Formula & Space group & Case & Theory & Remark & Result & expt. \\
\hline
CaAgRhH6 & F-43m & +0.75% uniaxial strain along [001] & PBEsol & - & wavenumber of the lowest-lying optical phonon at the Brillouin zone centre (negative if imaginary) -140.5 1/cm; direction-averaged optical dielectric constant 5.943; directionally averaged long-wavelength refractive index 2.438; birefringence Δn (n$_e$ − n$_o$) 0.005 & - \\
cubic CaLaAuIn & F$\bar{4}$3m & - & r2SCAN & - & E$_f$ -0.71 eV atom⁻¹ & - \\
monoclinic CdZn$_2$SSe$_2$ & Cm & +3% uniaxial strain parallel to [100] & HSE06 & - & calculated bandgap 1.99 eV & - \\
monoclinic Sc$_2$S$_3$ & C2/m & -2.25% uniaxial strain parallel to [010] & LDA (VWN) & - & calculated bandgap 0.98 eV & unstrained Sc2S3 (Fddd): band gap 2.8 eV \\
tetragonal Ti$_2$FeIr$_2$PdAl$_2$ & P$\bar{4}$m2 & - & r2SCAN & - & unit-cell parameter a 4.215 Å; unit-cell edge length c 6.295 Å; D$_{calc}$ 10.34 g/cc; mean distance to the closest neighbouring atom 2.604 Å; shortest center-to-vertex distance in the Ti coordination polyhedron 2.577 Å; longest Ti bond length in the first coordination shell 3.270 Å & - \\
orthorhombic ZrRuNiZn & Pmmm & - & vdW-DF & - & calculated bandgap 0.00 eV & - \\
monoclinic Sn$_2$GeSiO$_8$ & C2/m & - & PBEsol & - & calculated bandgap 1.44 eV & - \\
tetragonal PtS & P4$_2$/m & -3% uniaxial strain parallel to [110] & MS-PBEl & - & calculated E$_g$^dir 0.276 eV & unstrained PtS (tetragonal, B17, P42/mmc): optical gap 0.8 eV (polycrystal) \\
BaBiS3 & Imma & - & HSE06 & - & wavenumber of the lowest-lying optical phonon at the Brillouin zone centre (negative if imaginary) -50.07 1/cm & - \\
LaBiRuAlO6 & R3 & at 12 GPa & SevenNet-0 (machine-learned potential) & - & mean atomic volume 11.2 Å^3/atom & - \\
triclinic Cd$_4$Hg$_2$S$_4$TeSe & P1 & biaxial ε$_∥$ = +3%, (001) plane & r2SCAN & - & strain energy per atom 12.50 meV atom⁻¹; mean in-plane normal stress in the tension-positive convention 2.411 GPa & - \\
tetragonal MgCd$_2$Zn$_2$Se$_5$ & I$\bar{4}$m2 & - & HSE06 & - & mean atomic volume 26.1 Å^3/atom & - \\
tetragonal zircon BiVO$_4$ & - & biaxial ε$_∥$ = -1.6%, (001) plane & r2SCAN & - & calculated E$_g$^dir 2.708 eV & - \\
InAl2Bi3 & Imm2 & - & PBEsol & - & E$_f$ 0.09 eV atom⁻¹ & - \\
triclinic CuAgGa$_2$Se$_2$Te$_2$ & P1 & - & r2SCAN & - & mean atomic volume 26.0 Å^3/atom & - \\
orthorhombic Hf$_2$Mo & Cmcm & lattice parameters set to Ta$_2$Mo values & PBEsol & - & N(E) within ~0.2 eV of E$_F$ 1.208 states/eV per atom & - \\
tetragonal LaLiOSe & P4/nmm & - & SevenNet-l3i5 (machine-learned potential) & - & E$_f$ -2.44 eV atom⁻¹ & - \\
cubic IrAgCuAl & F$\bar{4}$3m & lattice parameters set to IrPdCuAl values & PET-OMat-S (machine-learned potential) & - & wavenumber of the lowest-lying optical phonon at the Brillouin zone centre (negative if imaginary) 143.6 1/cm & - \\
monoclinic NaLiH$_4$O$_2$BrI & Pm & - & PBEsol & - & average electron effective mass 0.35 m_e & - \\
monoclinic Ba$_2$In$_2$O$_5$ & C2/m & - & SevenNet-l3i5 (machine-learned potential) & - & wavenumber of the lowest-lying optical phonon at the Brillouin zone centre (negative if imaginary) 77.32 1/cm & - \\
monoclinic LiSn$_2$I$_5$ & C2 & -1% uniaxial strain parallel to [100] & mBEEF & doubtful: the cell may not be fully relaxed & strain energy per atom 0.408 meV atom⁻¹ & - \\
Ca2SnTe3 & Immm & +1% uniaxial strain along [010] & HISS+SOC & - & calculated bandgap 1.56 eV & - \\
MgZn2S3 & Imm2 & - & r2SCAN & - & wavenumber of the lowest-lying optical phonon at the Brillouin zone centre (negative if imaginary) 88.15 1/cm; orientation-averaged phonon thermal conductivity at 300 K 16.69 W/m·K; mean κ$_{lat}$ of the monoisotopic crystal at T = 300 K 17.25 W/m·K & - \\
trigonal AgCu$_4$Al$_3$ & P3m1 & - & PBEsol & - & N(E) within ~0.2 eV of E$_F$ 0.308 states/eV per atom; VRH shear modulus G 33.89 GPa; VRH Young's modulus 93.00 GPa; second-order elastic constant C$_{11}$ 175.8 GPa; second-order elastic constant C$_{12}$ 99.34 GPa; second-order elastic constant C$_{13}$ 88.68 GPa & - \\